Calculated properties

| crystal | symmetry | method | in-plane electron effective mass [m_0] | electron effective mass for density of states calculations [m_0] | CB effective density of states at room temperature [cm⁻³] | E_CB2 − E_CB1 [eV] | hole eff. mass [m_0] | hole effective mass parallel to the layers [m_0] |
|---|---|---|---|---|---|---|---|---|
| LuSI | Pmmn | r2SCAN+rVV10 | 0.54 | 0.94 | 2.3e+19 | 0.31 | 0.60 | 0.48 |